[DFT (r2SCAN)] pyrochlore Cd2Ta2O7(331) surface: surface energy γ = 1.43 J/m²
[r2SCAN+rVV10] As16S17 in P2, (10-2) surface: surface energy γ = 0.16 J/m²